We ran HSEsol on Sn4NiPd (P4/mmm, No. 123) (at 6 GPa) (remark: without LO-TO splitting) and found that its ω_max(Γ) is 205 cm-1.